DFT results

Calculations on TiMo₃S₄Se₂Te₂ (space group Cm, monoclinic) with r2SCAN+D3(BJ) yield an average volume per atom of 20.7 Å³/atom.
With PET-OMat-S (machine-learned potential), we obtain for Sc2FePt (space group P4/mmm) a lowest ω_opt(Γ) (< 0 if imaginary) of 133.4 cm^-1.